Simulation summary

r²SCAN gives cubic Y12Cu6Sn (Im-3, No. 204) a CIELAB lightness L* of 78, a CIELAB a* (+ red, − green) of -1, a CIE 1976 b* coordinate of 3 and a C* of 4. r²SCAN predicts that tetragonal Sc2AgAu2Zn3 (P-4m2, No. 115) has a Sc-3d N(EF) per eV per Sc atom of 1.20, an Ag-4d N(EF) per eV per Ag atom of 0.070, an Au-5d N(EF) per eV per Au atom of 0.086 and a Zn-3d N(EF) per eV per Zn atom of 0.010. r²SCAN gives monoclinic Sr2Au6ZnGe (C2/m, No. 12) an Au 5d PDOS per atom integrated over occupied states of 9.8, a normalized first moment of the occupied Au 5d projected density of states about EF of -4.71 eV, a Zn 3d PDOS per atom integrated over occupied states of 10, a normalized first moment of the occupied Zn 3d projected density of states about EF of -7.58 eV, a Ge 4s PDOS per atom integrated over occupied states of 1.7 and a normalized first moment of the occupied Ge 4s projected density of states about EF of -8.71 eV. r²SCAN shifted to the HSE06 gap predicts that monoclinic TlAgMoO5 (C2/c, No. 15) has a calculated optical absorption onset relative to Eg of 0.14 eV, a direct absorption onset at α = 10 μm⁻¹ of 2.69 eV, a direct absorption coefficient at 589 nm of 0.00 per μm and an ideal solar cell efficiency for a 0.5 μm thick absorber with direct absorption only of 11.6 %. r²SCAN predicts that Ti2Pd5Cu (I4/mmm) has a mean Ti Bader volume of 9.7 Å^3, a mean Pd Bader volume of 16.8 Å^3 and a mean Cu Bader volume of 12.8 Å^3. r²SCAN predicts that tetragonal ThCu2Sn2 (P4/nmm, No. 129) has a Th-6d N(EF) per eV per Th atom of 0.27, a Th-5f N(EF) per eV per Th atom of 0.27, a Cu-3d N(EF) per eV per Cu atom of 0.048, a Sn-5s N(EF) per eV per Sn atom of 0.030 and a Sn-5p N(EF) per eV per Sn atom of 0.16. HSE gives monoclinic CH8N3O3P (P21, No. 4) a calculated smallest valence-to-conduction band separation at the same k-point of 7.44 eV and a calculated Eg (with SOC) of 7.29 eV. r²SCAN+rVV10 predicts that Ho6FeSb2 (P-62m) has a wavelength at the reflectance minimum of 460 nm and a reflectance at the dip of 36 %. HSE predicts that tetragonal RaAgTeF (P4/nmm, No. 129) has a calculated smallest valence-to-conduction band separation at the same k-point of 2.21 eV, a calculated Eg (with SOC) of 1.92 eV and a calculated min. direct gap (incl. SOC) of 1.92 eV. r²SCAN gives Cs4NaCd3F12 (Im-3m) a mean Cs Bader volume of 31.8 Å^3, a mean Na Bader volume of 8.3 Å^3, a mean Cd Bader volume of 13.4 Å^3 and a mean F Bader volume of 15.1 Å^3. HSE gives Rb2VTe2S (P-1) a calculated smallest valence-to-conduction band separation at the same k-point of 1.99 eV, a calculated Eg (with SOC) of 1.81 eV and a calculated min. direct gap (incl. SOC) of 1.92 eV. r²SCAN+rVV10 gives trigonal Sn3Se2S (P-3m1, No. 164) a spectral reflectance R(λ) at 450 nm of 67 %, a spectral reflectance R(λ) at 550 nm of 61 %, a spectral reflectance R(λ) at 633 nm of 59 % and a spectral reflectance R(λ) at 650 nm of 59 %.